Simulation summary

- Ni7Ir3Si4 (C2/m): r2SCAN orbital-resolved DOS at EF for Ni 3d (eV⁻¹ per Ni atom) 0.63, orbital-resolved DOS at EF for Ir 5d (eV⁻¹ per Ir atom) 0.75, orbital-resolved DOS at EF for Si 3p (eV⁻¹ per Si atom) 0.19
- LaPdSnGe (Cmcm): r2SCAN orbital-resolved DOS at EF for La 5d (eV⁻¹ per La atom) 0.47, orbital-resolved DOS at EF for La 4f (eV⁻¹ per La atom) 0.095, orbital-resolved DOS at EF for Pd 4d (eV⁻¹ per Pd atom) 0.22, orbital-resolved DOS at EF for Sn 5s (eV⁻¹ per Sn atom) 0.030, orbital-resolved DOS at EF for Sn 5p (eV⁻¹ per Sn atom) 0.27, orbital-resolved DOS at EF for Ge 4s (eV⁻¹ per Ge atom) 0.052